DFT results

| Compound | Space group | Functional | Remark | Highest phonon wavenumber at q = 0 (without LO–TO splitting) [1/cm] |
|---|---|---|---|---|
| SnSi5C6 | Cm | PET-OMAD-S+D3(BJ) (machine-learned potential) | without LO-TO splitting | 895 |